Calculated properties

r2SCAN+rVV10 predicts that NH2/SrO-terminated tetragonal SrTiO3(001) (clean) (molecular adsorption, coverage 0.83 nm⁻²) (remark: the real surface's reconstruction is left out) has a Bader net charge on the adsorbed molecule or its fragments of -0.25 e, a change in vacuum level on adsorption of 0.19 eV and a magnitude of the net Hirshfeld spin moment on the adsorbate of 0.68 μ_B.
DFT (r2SCAN) gives O interstitial in 2:1:2 (In:Ga:Zn) amorphous In-Ga-Zn oxide (Q = -1, O coordination: 3 × In at 2.05, 2.08, 2.15 Å) (remark: a learned potential made the glass) a Bader effective charge of that O of -1.15 e.
HSE06 ΔSCF predicts that an O atom (bonded to 3 La at 2.31 to 2.36 Å; 3.9 Å from the defect's centre; 6.3 Å into the amorphous La2O3 from the interface) at an O vacancy (charge +2; 3.5 Å into the amorphous La2O3 from the interface) in a stack of a-La2O3/a-HfO2 stack (remark: atoms' shifts narrowly missed their lab check; one small model of the interface; includes a wider rearrangement of the stack) has an O 1s binding energy shift relative to the average inside the defect-free amorphous La2O3 of 0.09 eV.
rev-vdW-DF2 predicts that nitrogen in-diffusion at the Mo/Si-terminated tetragonal MoSi2(110) surface (N coverage 5.6 nm⁻² (3 per cell), least strongly bound atom, lowest-energy subsurface site at depth ≤ 2.15 Å → lowest-energy site at depth 2.15–4.3 Å, others stay on the surface) (remark: not checked against measurements; metastable, as a structure with another adatom moved lies lower; not the effective barrier, as the route passes a lower minimum that would trap the atom) has an ETS − EIS without zero-point energy of 2.28 eV.
rev-vdW-DF2 gives an interstitial P atom beneath the Mo(110) surface (energetically most favourable site up to 2.15 Å into the slab, at 1.8 P atoms per square nanometre) (remark: this method missed its lab check on pure metals; metastable, as a structure with a displaced host atom lies over 1 eV lower) a reaction energy ΔE for PH3(g) → absorbed P + 3/2 H2(g) (ΔE < 0 exothermic) of 4.02 eV and an energy with respect to surface-adsorbed P of 6.48 eV.
DFT (r2SCAN) predicts that Cu on the Ni sublattice at the coincidence-matched interface of Si-terminated NiSi2(111) and Ti-terminated TiN(111) (solute coverage 1 atom per 0.88 nm², 7:12 coincidence cell, 10.9° rotation, TiN strained -2.8% and -2.8%) (remark: not checked against measurements; an idealized interface, with no sites tried inside the TiN) has a segregation energy at the most stable site, relative to a substitutional site in bulk NiSi2 (negative = favorable segregation) of -0.69 eV.
RPBE//rev-vdW-DF2 predicts that the HI adsorbate on the silicon-terminated (10-12) face of NbSi2 already covered by 9.8 additional silicon atoms per square nanometer (simulation cell of 1.53 nm² in the surface plane) (remark: the same calculation in rev-vdW-DF2 missed its lab check on clean surfaces; an adsorbed state may be short-lived) has an adsorbate binding energy (negative = attractive) of 0.15 eV.
DFT (r2SCAN) predicts that rhenium incorporated on the aluminum sublattice in ordered Sc0.125Al0.875N (Cm) (atomically ordered alloy, substitution at the 2a Wyckoff site, 4 neighbouring N atoms, average site–N distance 1.91 Å) (remark: this charge state isn't settled) has a closest rhenium–nitrogen distance, charge state +1 of 1.96 Å, a Re displacement from the ideal lattice site, charge state +1 of 0.36 Å, a closest rhenium–nitrogen distance, charge state 0 of 1.98 Å, a Re displacement from the ideal lattice site, charge state 0 of 0.40 Å, a closest rhenium–nitrogen distance, charge state -1 of 1.96 Å and a Re displacement from the ideal lattice site, charge state -1 of 0.44 Å.
TASK predicts that an O vacancy near the interface of amorphous SiO2 on monolayer MoS2 (7.3 Å into the amorphous SiO2 from interface 2, at a site bonded to 2 Si) (remark: one site in one model; one charge is only metastable; the same calculation in HSE06 missed its lab check) has a trap energy above the valence band of 1L MoS2, +1/0 transition of -1.12 eV.
transition-state theory with Eckart tunneling on PBE0-D3(BJ)//ωB97X-D3(BJ) gives the abstraction reaction O + Pt(acac)2 → OH + Pt(CH3C(O)CHC(CH2)O)(acac) (gas phase) (acac: acetylacetonate) (remark: not checked against measurements) a log10 of the high-pressure-limit rate constant (cm³ molecule⁻¹ s⁻¹) at 100 °C of -11.9, a log10 of the high-pressure-limit rate constant (cm³ molecule⁻¹ s⁻¹) at 200 °C of -11.8, a log10 of the high-pressure-limit rate constant (cm³ molecule⁻¹ s⁻¹) at 300 °C of -11.7 and a log10 of the high-pressure-limit rate constant (cm³ molecule⁻¹ s⁻¹) at 400 °C of -11.6.
r2SCAN on HSE06 geometries predicts that lanthanum incorporated on the zirconium sublattice next to yttrium incorporated on the zirconium sublattice in zircon (ZrSiO4) (charge 0, spin 1, about C1 symmetry, nucleus: O with 1 Si at 1.65 Å and 2 Zr at 2.12 to 2.89 Å, with the most spin) (remark: the defect's images may have set the spin's place) has a nuclear quadrupole coupling constant of ¹⁷O of -7.99 MHz and a net spin within the atom's Voronoi cell of 0.506 electrons.
DFT (PBEsol) gives Be at the Σ5 (310)[001] symmetric tilt grain boundary in fcc Cu (one solute atom per 0.81 nm²) (remark: only its sign in r2SCAN was checked against measurements) a Rice-Wang change in cleavage work per impurity atom (negative when embrittling), impurity left in place on cleavage of 0.53 eV.
r2SCAN+rVV10 gives the reaction Ti(NMe2)4 → Ti(NMe2)3* + NMe2* (dissociative adsorption) on bare β-Si3N4(0001) (1.50 nm² cell) (remark: other bonds change too) a ZPVE correction to the reaction energy from separated reactants to the product of 0.11 eV.
r2SCAN+rVV10 gives N-substituted 2H-MoS2 (P63/mmc, 1.56% of S replaced, N_N = 5.8×10²⁰ cm⁻³) (layered crystal in bulk form, ordered neutral dopants, lattice vectors from the r2SCAN+rVV10-relaxed undoped crystal) (remark: not checked against measurements) an average linear lattice strain if the cell were allowed to relax of -0.184 %, a (c − c₀)/c₀ expected on cell optimisation of -0.404 %, a strain ⊥ c expected on cell optimisation of -0.074 %, a dopant lattice expansion coefficient β = (Δa/a)/N of -3.19 Å³ and a theoretical strain-induced band-gap shift (dopant lattice strain only) of -0.020 eV.
PBEsol ΔSCF on r2SCAN+rVV10 geometries predicts that a C atom (in C8H21N2Si; bonded to 2 H, N and C; C-N 1.49 Å, C-C 1.51 Å) of reacted SiH2(NEt2)2 (split into C8H21N2Si (on W) and H (on W)) on uncovered (110) face of tungsten (adsorbed at a surface density of 0.67 × 10¹⁴ per cm²) (remark: not checked against measurements; other products may be lower) has a core-level C 1s binding-energy shift (relative to C bonded to 2 H, N and C in gaseous SiH2(NEt2)2, after adding the adsorbate-free surface's work function) of -0.39 eV.
hybrid DFT (HSE06) gives substitutional zinc next to the cobalt interstitial in diamond cubic Si (charge 0, spin 1/2, about Cs symmetry, nucleus: Si with 3 Si at 2.33 to 2.35 Å, 1 Co at 2.59 Å and 1 Zn at 2.60 Å, 2.59 Å from the atom with the most spin) (remark: the ground state is unsure; may be spin-contaminated; the isotropic part lacks core polarization) an isotropic hyperfine constant a(²⁹Si) of 65.8 MHz and an anisotropic HF interaction constant b for ²⁹Si (defined by A∥ = a + 2b) of 31.5 MHz.
LAK on r2SCAN geometries gives Ti-doped InGaZnO4 (R3m, 4% of Zn sites, 4.9×10²⁰ cm⁻³) (crystalline, separate Ga and Zn layers, periodic dopants (q = 0), undoped r2SCAN cell, w/o SOC) (remark: not checked against measurements) a Fermi energy measured from the bottom of the conduction band for rigid filling of the undoped host bands with as many electrons of 1.107 eV and a rigid-band density of states at the Fermi level of the undoped host at the same electron concentration of 1.7e+21 per eV per cm³.
r2SCAN+rVV10 gives a shorted capacitor of polar (Pca21) Hf0.5Zr0.5O2 (001) between Mo(110) electrodes (8 cation planes thick, ordered alloy, bcc Mo strained to fit the film, abrupt single-domain model, polarization counted from cubic fluorite, with Pt in place of the metal of the electrode's first plane at its top interface, polarized away from the top interface, at the interface that the polarization points toward) (remark: not checked against measurements; an electrode reconstructed; the film reconstructed here) an area-normalised count of contacts from film zirconium to electrode molybdenum of 13.9 per nm², a minimum d(Zr–Mo) across the interface (film Zr, electrode Mo) of 2.81 Å and an average Zr–Mo contact length (Zr in the film, Mo in the electrode) of 3.20 Å.
r2SCAN+rVV10 gives the removal of one surface atom as PdF2(g) on F-adsorbed Pd(111) (θ = 15.3 F/nm², initially adsorbate-free surface) (lateral cell area of 0.79 nm²) (remark: not checked against measurements; a rebuilt layer, which a real surface needn't reach; an upper bound; its electronic state is in doubt; r2SCAN+rVV10's magnetism here may be an artefact) an energy required for removal at the least strongly held site found, any ligands being taken from the surface of 3.65 eV.
harmonic transition-state theory on optB88-vdW//rev-vdW-DF2 gives the dissociation of adsorbed N(CH3)2 into adsorbed CH3NCH2 and H on the Al/Ru-terminated RuAl(110) surface (remark: the same calculation in rev-vdW-DF2 missed its lab check on barriers) a log10 of the forward rate constant in s⁻¹ at 200 °C of 10.0, a log10 of the forward rate constant in s⁻¹ at 300 °C of 10.5, a log10 of the forward rate constant in s⁻¹ at 400 °C of 10.9 and a base-10 logarithm of the per-site reverse rate constant in s⁻¹ at 300 °C and unit coverages of 4.6.
r2SCAN+rVV10 gives layered hexagonal GaN alloyed with Mg and Ti (16.7% and 16.7% of the cation sublattice, respectively), flat layers imposed (εxx = εyy = -2% referred to the wurtzite phase's (0001) plane, one SQS realization, Ga32Mg8Ti8N48) a Ga effective coordination number of 3.1, a mean bond length at Ga sites of 1.828 Å, a Mg effective coordination number of 3.4, a mean bond length at Mg sites of 1.945 Å, a Ti effective coordination number of 3.6 and a mean bond length at Ti sites of 1.874 Å.
HISS gives a vacancy of Si next to interstitial H in 4H-SiC (P63mc) (on the quasi-cubic site of Si, net spin 1 μB at charge -2 and 0 μB at charge -3) a total mass-weighted distortion ΔQ (-2/-3) of 0.80 amu^½ Å and a largest atomic displacement between the -2 and -3 charge states of 0.08 Å.
ωB97X-D3(BJ) gives the product complex of the gas-phase ligand exchange WH3Br2 + AlH3 → WH4Br + AlH2Br (doublet) a S − ΣS(free reactants) at 298 K, 1 bar of -144.7 J/(mol K), a W–Al bond length (additional bond between the reactants) of 2.64 Å, a W-Al MBO (additional reactant–reactant bond) of 0.55, a W–H bond length (additional bond between the reactants) of 1.76 Å, a W-H MBO (additional reactant–reactant bond) of 0.63 and a H–Al bond length (additional bond between the reactants) of 1.74 Å.
ωB97M-V/C-PCM//B3LYP-D4 predicts that HF-mediated Nb–O bond scission in the Nb2O5 model cluster NbO(OH)2-ONbO(OH)2 in water (with 3 extra explicit water molecules and 1 M etchant, route where the new group first attaches to the metal) (remark: this method missed its lab check; the metal has fewer neighbors than in many solids, so may react far more easily than its film; the metal may hold too few waters; ωB97M-V's barriers on metals are below measured ones; forms with a further bridge, which can be much lower, were left out) has a largest free energy barrier at 25 °C measured from the reactants or any preceding minimum of 42.6 kJ/mol and a lg(k/s⁻¹) per bond from Eyring theory at 25 °C and c(etchant) = 1 mol/L of 5.3.